First-principles data

Formula	Symmetry	System	Functional	Remark	Result
c-BN:Se (F-43m) with Se_N on 6.25% of N sites, 5.3×10²¹ cm⁻³	-	neutral dopants in a periodic supercell, undoped r2SCAN lattice parameters, without SOC	HSE06 on r2SCAN geometries	not checked against measurements	rigid-band EF − E_CBM of the pure host at equal electron concentration 1.160 eV; DOS(EF) of the pristine host under equivalent rigid-band electron doping 7.8e+21 per eV per cm³
the first transition state in the aqueous cleavage of the Si-Si bond of SiH2-SiH2 in the ring SiH2(SiH2)5 (a cluster model of amorphous silicon) by HF2⁻	-	3 further explicit waters, etchant at 1 mol/L, associative path; at this point: Si-F forms and 2 H transfers	B3LYP-D4/C-PCM	-	length of the Si–Si bond to the leaving group 2.419 Å; imaginary-mode frequency νi (magnitude) 161 cm^-1; incipient Si–F bond length 2.144 Å; attack angle relative to the bond to the leaving group 177 deg
additional rhenium atom in the amorphous Mo₂C matrix	-	seeded in the largest open-volume sites and relaxed, site-averaged	DFT (r2SCAN)	a learned potential made the glass	electrons lost by Re at its resting site (Bader analysis) 0.02 e; atoms-in-molecules (AIM) volume of Re at its stable site 15.6 Å3; on-site magnetic moment of rhenium in its relaxed configuration 0 μ_B; nearest-neighbour distance from Re at its equilibrium position 2.08 Å
loss of one H atom from adsorbed HCHO to the Ir(111) surface, leaving HCO* and H*, at a CO precoverage of 7.8 per nm²	-	surface cell area 1.03 nm²	optB88-vdW//rev-vdW-DF2	the same calculation in rev-vdW-DF2 missed its lab check on clean surfaces' barriers; the layer rearranges into a higher form than its reference, and a lower one may exist; the saddle is mainly another motion than the bond's breaking	energy barrier for the surface reaction from the adsorbed initial state 0.22 eV; reverse activation barrier from the separately adsorbed products 0.74 eV
monoclinic P21/c HfO₂ with 18.8% cation-site Tb doping and 4.69% of O sites vacant for charge compensation	-	fully relaxed, single Hf₂₆Tb₆O₆₁ SQS	DFT-LDA	-	mean static k value at fixed strain 16.9; minimum principal value of the static relative permittivity tensor at fixed strain 15.0; intermediate principal low-frequency dielectric constant at constant strain, ionic plus electronic 17.4; largest principal static dielectric constant at fixed strain 18.3
a single Ag adatom on diamond(111), with one H on each top C atom	-	-	HSE06+D3(BJ)//r2SCAN+rVV10	the same calculation in r2SCAN+rVV10 missed its lab check on metal adatoms	adsorption energy relative to the free atom (negative = bound) -0.360 eV
AlN(0001) surface with three F atoms per four surface Al atoms	-	surface Al atom (bonded to 3 N; 2.1 Å below the adsorbate-free surface's top heavy atom) beside reacted InMe3 (split into C2H6In (on Al and F) and CH3 (on Al)), surface coverage 1.00 nm⁻²	r2SCAN+rVV10	the slab has an unscreened polarization field; other products may be lower	minimum Al–N bond length 1.82 Å; largest bonded Al–N distance 1.83 Å
single Co atom adsorbed on a pseudomorphic Zn bilayer on Cu(111)	-	-	RPBE	not checked against measurements; the added element's arrangement is assumed	Ed (hopping, easiest direction) 0.149 eV; energy barrier for the exchange mechanism with a surface atom 0.710 eV
the third transition state in the aqueous cleavage of the In-O bond of In(OH)2(H2O)-OSi(OH)3 (a cluster model of a silicate of In) by H2O2 (keeping its O-O bond)	-	3 further explicit waters, etchant at 1 mol/L, a path on which the metal first binds the new group; at this point: 2 H transfers	B3LYP-D4/C-PCM	-	length of the In–O bond to the leaving group 2.200 Å; imaginary-mode frequency νi (magnitude) 659 cm^-1
HfSiO4	I41/amd	F on O's site next to Y on Hf's site, charge -1, spin 1/2, about Cs symmetry, nucleus: Si with 3 O at 1.63 to 1.64 Å and 1 F at 1.95 Å, with the most spin	hybrid DFT (HSE06)	this charge is never the stable one; the isotropic part lacks core polarization	²⁹Si isotropic hyperfine coupling constant -628 MHz; anisotropic ²⁹Si hyperfine constant b (A∥ = a + 2b) -39.7 MHz
Ga-Zn-O in the amorphous phase (Ga:Zn at. ratio 1:2)	-	Zn atom (neighbours O at 1.88, 1.98 and 2.20 Å; H at 1.94 Å; nearest metal Zn at 2.59 Å; 1.68 Å from the defect) at an O vacancy holding one H (charge 0; as H on metal; the missing O was bonded to 1 Ga and 3 Zn; nearest metals Zn at 1.7 Å, Zn at 2.0 Å, Zn at 2.1 Å, Ga at 2.2 Å and Zn at 3.3 Å)	LAK on r2SCAN geometries	a learned potential made the glass; this form is never the stable one in HSE06	s-orbital spin population in the atom's PAW sphere 0.025 electrons; p-electron spin moment of the atom within its PAW sphere 0.032 electrons; atomic d spin population ρd within the PAW radius 0.018 electrons
ferroelectric orthorhombic hafnium dioxide	-	substitutional La impurity at the Hf site (La_Hf), total spin moment of 2 μB in the +1 charge state and 1 μB in the 0 charge state, with a metastable structure in the 0 charge state	hybrid DFT (HSE06)	the same atoms are lower as another defect	ΔQ (+1/0) 3.15 amu^½ Å; ΔR_max between charge states +1 and 0 0.21 Å
(101) surface of α-cristobalite SiO₂ with a single-silanol density of 4.9 nm⁻²	-	etch step (*O)SiF3 + HBr(g) → *OH + SiBrF3(g) (HBr breaking the last Si-O back bond; once the site has reacted with 2 HF), 1.63 nm² surface cell	HSE06-D3(BJ)//r2SCAN+rVV10	not checked against measurements; a proton is already shared or passed in the adsorbed state	pre-reaction adsorption energy (negative = favorable) -0.39 eV
In-Ga-O in the amorphous phase (In:Ga at. ratio 1:2)	-	O atom (bonded to 3 Ga; 2.83 Å from the defect) at an O vacancy holding two H (charge 0; as two H on metals; the missing O was bonded to 3 Ga; nearest metals Ga at 1.9 Å, Ga at 2.3 Å, Ga at 2.7 Å, Ga at 3.0 Å and Ga at 3.3 Å)	LAK on r2SCAN geometries	such values missed their lab check; a learned potential made the glass; includes a lasting rearrangement of the glass	C_Q(¹⁷O) 5.04 MHz
unfunctionalized (0001) face of hexagonal La₂O₃	-	surface O atom (bonded to 3 La, and to B of the adsorbate; 0.1 Å above the adsorbate-free surface's top heavy atom) beside reacted B2H6 (rearranged), surface coverage 0.83 nm⁻²	HSE06 ΔSCF on r2SCAN+rVV10 geometries	its lab check passed, but had no case like this; the substrate's O line converged slowly; other products may be lower; a little less sure, as it converged slowly	EB(O 1s) − EB(substrate O 1s) 1.82 eV
wurtzite gallium(III) nitride	-	Fe interstitial defect (Feᵢ), q = +3, S = 5/2, without phonon–carrier scattering, n_def = 1×10²⁰ cm⁻³	r2SCAN + T-matrix and Boltzmann transport	this method missed its lab check on dopants that give free carriers; the defect's scattering is probably a little low; leaves out scattering by the defect's spin or reorientation	lattice thermal conductivity perpendicular to the c axis at 300 K 101 W/mK; κph(300 K) along c 91.7 W/mK
the gas-phase ligand exchange Ir(hfac)(CO)2 + AlCl3 → IrCl(CO)2 + Al(hfac)Cl2	-	hfac: hexafluoroacetylacetonate	transition-state theory with Eckart tunneling on ωB97M-V//ωB97X-D3(BJ)	not checked against measurements; overstated, as the saddle lies below the reactants	log10 k at 100 °C (high-pressure limit, k in cm³ molecule⁻¹ s⁻¹) -9.7; log10 k at 200 °C (high-pressure limit, k in cm³ molecule⁻¹ s⁻¹) -10.2; log10 k at 300 °C (high-pressure limit, k in cm³ molecule⁻¹ s⁻¹) -11.1; log10 k at 400 °C (high-pressure limit, k in cm³ molecule⁻¹ s⁻¹) -11.8
α-AlF₃(01-12), six-coordinated site	-	reaction Al(N2H4)* + N2H4(g) → Al(N2H4)2* at a top Al atom (originally bonded to 6 F), 1.92 nm² surface cell	rev-vdW-DF2//r2SCAN+rVV10	not checked against measurements; a state may be metastable	reaction energy of the ligand uptake step -0.03 eV
a regular Ge-Ge bond near the interface of GeO2 on Ge(001)	-	1.1 Å into the Ge from interface 1, total charge 0, reaction: Ge-Ge + HCl → Ge-Cl + H-Ge	DFT (r2SCAN)	one path at one site in one model; may include a change elsewhere in the stack; an end point may not be fully relaxed; not checked against measurements	forward reaction barrier 1.84 eV
GaSb	F-43m	Si on Sb's site at the Ga core of the 90° Shockley partial, Burgers vector 1/6⟨112⟩, line along ⟨110⟩, glide plane (111), core structure: glide set, with the double-period reconstruction, one defect per 17.3 Å of line	HSE06 on r2SCAN geometries	the same calculation in r2SCAN missed its lab check in Si; includes the potential of a charged line, which depends on the cell; an electronic state is unsure	defect–dislocation binding energy at EF = EV + 0.1 eV, positive for attraction 0.22 eV; defect–dislocation binding energy at EF = EV + 0.68 eV, positive for attraction -0.24 eV
amorphous Ga-Zn oxide (Ga:Zn = 1:5)	-	Zn atom (bonded to 4 O; 3.73 Å from the defect) at an O vacancy holding one H (charge -1; as H on metal; the missing O was bonded to 4 Zn; nearest metals Zn at 1.6 Å, Zn at 1.7 Å, Zn at 1.7 Å, Zn at 2.2 Å and Zn at 3.5 Å)	HSE06 on r2SCAN geometries	such values missed their lab check; a learned potential made the glass; metals trap two of the electrons, and in HSE06 such forms are almost never as stable as charge +1	⁶⁷Zn NMR quadrupolar coupling parameter C_Q 17.1 MHz
gaseous Y(MeCp)2	-	name: bis(methylcyclopentadienyl)yttrium	G0W0@ωB97X-D3(BJ)//ωB97X-D3(BJ)	not checked against measurements	EB of occupied level 19 (numbered from the HOMO, degenerate levels grouped) 31.3 eV
antipolar orthorhombic (Pbca) ZrO2 with La on 6.25% of the cation sites and V on 6.25% of the cation sites	-	stress-free, one quasi-random Zr28La2V2O64 cell	DFT-LDA	not checked against measurements	shortest edge length of the pseudo-cubic unit cell 5.008 Å; median of the three pseudocubic lattice parameters 5.051 Å; maximum pseudocubic lattice parameter 5.214 Å
IrO2	P42/mnm	P trapped at a vacancy of O, P next to 3 Ir and 1 O	PBEsol on rescaled r2SCAN geometries	not checked against measurements	Eb of interstitial P to the vacancy (no ZPE, Eb > 0 for attraction) 3.09 eV; trapping energy of interstitial phosphorus at the vacancy (positive if trapping is favourable, including r2SCAN zero-point energy) 3.12 eV
amorphous 5:1:3 indium-gallium-zinc oxide	-	Zn atom (with a share of the trapped electrons; neighbours O at 1.98, 2.00 and 2.04 Å; nearest metal In at 2.58 Å; 2.99 Å from the defect) at interstitial H (charge -1; as a hydroxyl; nearest metals In at 2.5 Å, In at 2.6 Å, In at 2.6 Å, Ga at 2.7 Å and Zn at 3.0 Å)	LAK on r2SCAN geometries	such values missed their lab check; a learned potential made the glass; it may ionize in a larger cell; metals trap two of the electrons, and in HSE06 such forms are almost never as stable as charge +1; the sign means little, as η is near 1	⁶⁷Zn NMR quadrupolar coupling parameter C_Q 11.5 MHz; quadrupolar asymmetry parameter ηQ 1
silicon-I	-	substitutional C impurity next to a substitutional Pt impurity (C_Si–Pt_Si), N↑ − N↓ equivalent to 0 μB at q = 0 and 1 μB at q = -1	DFT (r2SCAN)	-	ΔQ (0/-1) 1.24 amu^½ Å; ΔR_max between charge states 0 and -1 0.07 Å
glassy MgSiO₃	-	one N2 molecule, lowest-energy interstitial site of one cell, centre 2.6 Å from the nearest pristine host atom, shortest contact with the host N···Mg 2.19 Å, static configuration	r2SCAN+rVV10	a learned potential made the glass; bonds of the glass change	highest harmonic frequency from the guest-only partial Hessian 2480 cm^-1; 2nd highest harmonic frequency of the guest (host atoms fixed) 300 cm^-1; 3rd highest harmonic vibrational wavenumber of the guest in the rigid glass 270 cm^-1; rigid-host harmonic frequency ω of guest mode 4 (in descending order of frequency) 250 cm^-1; rigid-host harmonic frequency ω of guest mode 5 (in descending order of frequency) 220 cm^-1; rigid-host harmonic frequency ω of guest mode 6 (in descending order of frequency) 150 cm^-1
AlI₃ adsorbed on Al-terminated θ-CuAl₂(001) precovered with 2.2 dmap per nm²	-	1.83 nm² cell, dmap: 1-dimethylamino-2-propoxide	r2SCAN+rVV10//rev-vdW-DF2	the same calculation in rev-vdW-DF2 missed its lab check on clean surfaces; the surface itself rearranges	E_ads (negative if bound) -2.28 eV
bare Au(111)	-	Cl atom (bonded to 3 Au of the surface) of the adsorbed product of the step MoCl5 → MoCl4* + Cl*, coverage 0.86 per nm²	RPBE ΔSCF on r2SCAN+rVV10 geometries	its lab check passed, but had no case like this; the real surface's full reconstruction is left out; the product may have lower forms	Cl 2p3/2 binding energy (referenced to the Fermi level, calibrated to one measured line) 197.47 eV
overall reaction Mo(C₆H₆)₂(g) + 12 HCOOH(g) → Mo(s) + 24 CO(g) + 18 H₂(g)	-	-	RPBE//rev-vdW-DF2	this method missed its lab check, putting depositions too far uphill	ZPE-uncorrected reaction energy (electronic energies only) 23.78 eV; reaction Gibbs energy at 200 °C with all gaseous species at partial pressures of 1 bar -0.48 eV; reaction Gibbs energy at 300 °C with all gaseous species at partial pressures of 1 bar -4.55 eV; reaction Gibbs energy at 400 °C with all gaseous species at partial pressures of 1 bar -8.64 eV
sapphire (aluminium oxide)	-	Ir interstitial defect (Irᵢ), charge-state-specific ground-state geometry	hybrid DFT (HSE06)	the supercell may bias an open shell's anisotropy; not checked against measurements	change in formation energy per unit tensile biaxial strain in the (001) plane for charge state +2 with the Fermi level at the valence band maximum -221 meV/%; dE_f/dε for uniaxial stress ∥ [100] (ε > 0 in tension, q = +2, EF = E_VBM, min. over orientations) -104 meV/%; upper limit over orientations of the formation energy vs. tensile strain slope, uniaxial stress along [100], charge +2, Fermi energy at the valence band edge -59 meV/%
zircon-type ZrSiO₄	-	O-site vacancy next to a H interstitial defect (V_O–Hᵢ), charge 0, spin 1/2, about Cs symmetry, nucleus: H with 1 Si at 1.47 Å and 1 Zr at 2.36 Å, part of the defect, 2.81 Å from the atom with the most spin	hybrid DFT (HSE06)	this charge is never the stable one	A_iso(¹H) -5.19 MHz; ¹H dipolar hyperfine coupling T (A∥ = a_iso + 2T) 10.5 MHz; Voronoi atomic spin population ρ 0.139 electrons; s-orbital spin population in the atom's PAW sphere -0.001 electrons; atomic p spin population ρp (PAW sphere) 0.006 electrons